First-principles data

crystal	symmetry	system	theory	remark	result
Hf/β-Mo₂N(001) (single adatom, clean surface)	-	-	rev-vdW-DF2	the same calculation in r2SCAN+rVV10 missed its lab check on barriers	adatom migration barrier for hopping in the most favorable direction 0.718 eV
rearranged form of amorphous SiO2 with free OH, after adsorbing 5.5 HF per nm²	-	removal of one surface atom as SiF4(g), 1.45 nm² cell	HSE06//r2SCAN+rVV10	not checked against measurements; a rebuilt layer, which a real surface needn't reach; an upper bound; one patch of a glass that a learned potential made	lowest removal energy found among the sites, with any ligands supplied by the surface 1.06 eV
Al₂O₃/In₀.₅Ga₀.₅As(001) stack (cation-terminated substrate)	-	In atom (bonded to 1 O at 2.37 Å, 2 As at 2.77 to 2.79 Å and 1 Al at 2.79 Å; 1.4 Å from the defect's centre; 0.1 Å into the amorphous Al2O3 from the interface) at an O vacancy (charge 0; 0.8 Å into the amorphous Al2O3 from the interface) in a stack	HSE06 ΔSCF	atoms' shifts narrowly missed their lab check; one small model of the interface; the alloy is an ordered stand-in; atoms move off their sites	change in the same atom's In 3d binding energy on introducing the defect -0.55 eV
monoclinic hafnium oxide	-	Sr on the Hf site paired with Cu in an interstitial position (Sr_Hf–Cuᵢ), charge +2, spin 1/2, about C1 symmetry, nucleus: O with 2 Hf at 2.04 to 2.08 Å, 1 O at 2.09 Å and 1 Sr at 2.37 Å, with the most spin	DFT-HSE06	-	¹⁷O A_iso -51.7 MHz; anisotropic part b of the ¹⁷O hyperfine interaction (A∥ = a_iso + 2b) -93.5 MHz; eQV_zz/h at the ¹⁷O nucleus -9.55 MHz; EFG asymmetry parameter η 0.29; net unpaired spin inside the atomic Voronoi polyhedron 0.570 electrons; Ns↑ − Ns↓ in the atom's PAW sphere 0.010 electrons
pristine Mo(110)	-	band of the umbrella of CH3 bonded to In and Mo (one mode per cell) at the reacting site after the step InMe3 → InMe2* + Me*, supercell cross-section 1.1 nm²	rev-vdW-DF2	not checked against measurements; the product may have lower forms	IR band intensity per simulation cell (electric field along the surface normal) 0.2 km/mol
amorphous Al₂O₃ bearing F, in a rearranged configuration	-	one impact of a neutral 50 eV Ar atom, at normal incidence onto a 0 K slab, aimed 0.1 Å from the highest Al, flight line 0.84 Å from F (height 1.3 Å above the top) and 0.10 Å from Al (at the top)	PBEsol on r2SCAN geometries	not checked against measurements; one trajectory, not a mean; a learned potential made the glass	net impact-induced energy change after slab relaxation, counting departed species at rest and taking the unimpacted slab plus free projectile as zero 1.42 eV
4H-SiC	P63mc	Mo on Si's site, 4H polytype, charge -1, spin 3/2, on the quasi-cubic site of Si, about Cs symmetry, nucleus: Si with 4 C at 1.85 to 1.91 Å, 3.16 Å from the atom with the most spin, mean of 2 alike	DFT-HSE06	the isotropic part lacks core polarization	A_iso(²⁹Si) -15.2 MHz; anisotropic part b of the silicon-29 hyperfine interaction (where A∥ = a + 2b) -0.76 MHz
tetragonal pentamolybdenum trisilicide	I4/mcm	W₅Si₃ structure, sheared on the (010) plane in the [001] direction, all other stresses zero	DFT-r2SCAN	-	frequency of the softest zone-centre optical mode under 21% shear strain (negative values denote imaginary modes) 2.79 THz
shorted Pt(111)/w-Al₀.₆₇Sc₀.₃₃N(0001)/Au(111) stack, listed bottom/film/top	-	8 cation planes thick, ordered alloy with zigzag chains of the rarer cation, fcc Pt and fcc Au strained to fit the film, abrupt single-domain model, polarized away from the top interface	r2SCAN+rVV10	not checked against measurements	zero-field OOP polarization of the mid-film geometry (layered-hexagonal ref.) 104.9 μC/cm²; electric displacement D at the film center 104.4 μC/cm²; out-of-plane strain at the film center relative to bulk with the same in-plane lattice parameters -0.2 %; average out-of-plane polar cation–anion displacement in the bulk 0.50 Å
amorphous form of Ga₂O₃	-	O atom (bonded to 3 Ga; 3.70 Å from the defect) at an O vacancy (charge 0; the missing O was bonded to 2 Ga; nearest metals Ga at 1.4 Å, Ga at 1.6 Å, Ga at 2.7 Å, Ga at 3.6 Å and Ga at 3.6 Å)	DFT-r2SCAN	such values missed their lab check; a learned potential made the glass	¹⁷O QCC (C_Q) 5.50 MHz; EFG asymmetry parameter η 0.27
gas-phase dissociative electron attachment e⁻ + YH(NEtMe)2 → YH(NEtMe)⁻ + NEtMe	-	-	PBE0-D3(BJ)//ωB97X-D3(BJ)	not checked against measurements	0 K thermochemical limit for the reaction 2.90 eV
In at the (101̄3)[12̄10] symmetric tilt grain boundary of hcp Ru	-	one segregated atom for every 0.67 nm² of boundary	DFT-PBEsol	only its sign in r2SCAN was checked against measurements	Rice-Wang embrittlement energy per solute atom, signed negative for embrittlers and positive for cohesion enhancers, solute at its lowest-energy site on either fracture surface -2.02 eV